Simulation summary

With r2SCAN+U, we obtain for Ni5OF8 in P-1, no. 2 a ρ of 4.92 g cm⁻³.
Calculations on LiV2O4 in Fd-3m with DFT (r2SCAN) yield a ρ of 4.15 g cm⁻³, a formation energy with respect to competing phases of 12 meV per atom, a cohesive energy (E_coh) of 5.80 eV per atom and a total density of states (TDOS) at EF of 0.15 per eV per atom.
With r2SCAN+U, we obtain for Mo3(P2O7)2 in P-1, no. 2 a ρ of 3.86 g cm⁻³ and a formation energy with respect to competing phases of 45 meV per atom.
Calculations on Ti2V5W2Cd5 in P4/mmm, no. 123 with DFT (r2SCAN) yield a ρ of 9.00 g cm⁻³, a formation energy with respect to competing phases of 35 meV per atom, a cohesive energy (E_coh) of 3.87 eV per atom and a total density of states (TDOS) at EF of 0.79 per eV per atom.
With r2SCAN+U, we obtain for KCu2ScAl2Si2O12 in P-1, no. 2 a ρ of 3.40 g cm⁻³ and a formation energy with respect to competing phases of 74 meV per atom.
With DFT (r2SCAN), we obtain for RuC in F-43m, no. 216 a ρ of 8.08 g cm⁻³, a formation energy with respect to competing phases of 367 meV per atom and a cohesive energy (E_coh) of 6.58 eV per atom.
With DFT (r2SCAN), we obtain for MnFe3Pd5 in C2, no. 5 a ρ of 9.85 g cm⁻³, a formation energy with respect to competing phases of 85 meV per atom, a cohesive energy (E_coh) of 4.34 eV per atom and a total density of states (TDOS) at EF of 0.68 per eV per atom.
Calculations on CsNdTe2 in P6_3/mmc, no. 194 with vdW-DF-cx yield a ρ of 5.51 g cm⁻³ and a formation energy with respect to competing phases of -88 meV per atom.